DFT results

a 5-atom Mo cluster on bare NiAl(110), lowest flat-lying form
functional: r2SCAN+rVV10
shortest Mo-Mo distance in the cluster: 2.16 Å
shortest distance to a surface Ni atom: 2.44 Å
net spin magnetization of the cluster by Hirshfeld partitioning: 0.7 Bohr magnetons
binding energy of the cluster to the surface, relative to the free cluster in the same frozen geometry (positive if bound): 11.96 eV

Li2CdPb [Fm-3m], r2SCAN structure
functional: PBEsol + Boltzmann transport with a constant relaxation time
remark: the same calculation in r2SCAN missed its lab check on Hall coefficients for a constant mean free path; the mean Hall coefficient's sign depends on the scattering that is assumed
ordinary Hall coefficient for ωcτ ≪ 1 at 295 K (RH < 0 for electrons): -0.126 ×10⁻¹⁰ m³/C

A15 Mo₃Sn [Pm-3n]
functional: RPBE
remark: not checked against measurements
electron-phonon coupling constant λ: 0.473
λtr: 0.460
logarithmic mean phonon energy, ω_log: 19.2 meV

gas-phase dissociation ZrCp(OH)⁻ → ZrCp⁻ + OH
functional: ωB97M-V//ωB97X-D3(BJ)
remark: not checked against measurements; a ground state's spin is unsure; spin-contaminated
dissociation energy at 0 K: 5.23 eV

In-Ga-Zn oxide (amorphous, 1:4:1 metal atomic ratio), O atom (bonded to 2 Ga and 1 Zn; 3.47 Å from the defect) at an O vacancy holding one H (charge -1; as H on metal; the missing O was bonded to 3 Ga; nearest metals Ga at 1.8 Å, Ga at 2.2 Å, Ga at 2.4 Å, Ga at 2.8 Å and Zn at 3.2 Å)
functional: LAK on r2SCAN geometries
remark: such values missed their lab check; a learned potential made the glass; it may ionize in a larger cell; metals trap two of the electrons, and in HSE06 such forms are almost never as stable as charge +1
nuclear quadrupole coupling constant C_Q of ¹⁷O: 4.77 MHz

KTaO₃ crystallized in a perovskite lattice, (001) epitaxial film at a biaxial misfit strain of -1%, P4mm phase, pseudocubic axes chosen so that a ≤ b
functional: r2SCAN+rVV10
remark: not checked against measurements; functionals disagree on how polar it is; the cell is polar, so this may be a frozen ferroelectric's response; the soft mode is very sensitive to the pseudopotentials
ionic polarisation (point-charge model, formal valences): 7.5 μC/cm²

cleavage of the SiF–NCO bond in gas-phase SiF(NCO)
functional: PBE0-D3(BJ)//ωB97X-D3(BJ)
remark: not checked against measurements
BDE(0 K): 4.86 eV

the gas-phase dissociative electron attachment e⁻ + CMe → C + CH3⁻
functional: r2SCAN-D4//ωB97X-D3(BJ)
remark: not checked against measurements
thermochemical onset at 0 K: 3.77 eV